DFT results

bare bixbyite In2O3(111) surface, top In atom (originally bonded to 5 O) carrying 3 Cl and 2 THF (the surface has 3 H on its O atoms), surface area of 1.78 nm² per cell / r2SCAN+rVV10 (remark: a state may be metastable) / In Bader charge: 1.86 e / total ligand charge from Bader analysis: -1.85 e / outward relaxation of the In atom: 2.94 Å / smallest bond length linking the indium atom to the surface: 2.02 Å / number of bonds anchoring the indium atom to the surface that remain: 1
InF3(01-12), top In atom (originally bonded to 6 F) carrying 2 NMe2 (the surface has 2 F fewer), 1.17 nm² cell / r2SCAN+rVV10 / In Bader charge: 2.02 e / total ligand charge from Bader analysis: -0.84 e / outward relaxation of the In atom: 0.23 Å / smallest bond length linking the indium atom to the surface: 2.10 Å / number of bonds anchoring the indium atom to the surface that remain: 4